DFT results

formula, symmetry, system, theory, result
Zr4VSi3, I4/mcm, -, r2SCAN, density 5.73 g/cm³; cohesive energy 6.00 eV/atom; states at Fermi level 0.58 per eV per atom
Cu6Sn4Si6P12S, I-43m, (100) facet, r2SCAN, surface energy 1.0 J/m2
barium aluminum niobate, Fm-3m, temperature: 600, r2SCAN, lattice thermal conductivity along c at 600 K by the Boltzmann equation in r2SCAN 4.29 W/(m K)
Co9Al7, Pm-3m, (210) facet, r2SCAN, surface energy 2.6 J/m2
PbBiO2Cl, Pnma, -, r2SCAN+rVV10, energy of formation -1.5 eV/atom
MgAl2SiP4, Cm, -, DD-r2SCANH, calculated band gap 2.7 eV
Cu2CdSiTe2Se2, Fmm2, -, r2SCAN+rVV10, volume 25 Å³/atom
Zn2TeS, I-42d, -, r2SCAN, bulk modulus 62 GPa
YAgZnTe3, R3m, -, r2SCAN, density 5.79 g/cm³; energy above competing phases 24 meV/atom; cohesive energy 3.44 eV/atom
GaAl6Sb7, R3m, -, TASK, calculated excess of the least direct gap over the band gap in TASK 0.00 eV
AlRhO3, R3m, -, "r2SCAN, Reuss's bound at 300 K", Reuss bulk modulus at 300 K by r2SCAN 234.0 GPa
Na2Cr3Hf4Si3O24, C2, -, r2SCAN, energy of formation -2.8 eV/atom
MgSb2, I4122, "temperature: 300, bands: hse06, carriers: electrons, doping: 19", r2SCAN's bands fitted to HSE06's (with spin-orbit coupling), "band gap of the bands used, in HSE06 with spin-orbit coupling 1.27 eV"
La3Cu4ScO8, P63/mmc, -, r2SCAN, net moment 0.0 μB/atom
Zr4CN3, I4/mmm, -, PBEsol, net moment 0.0 μB/atom
Zn3TeS2, Cc, -, r2SCAN's bands fitted to HSE06's (with spin-orbit coupling), "band gap of the bands used, in HSE06 with spin-orbit coupling 2.47 eV"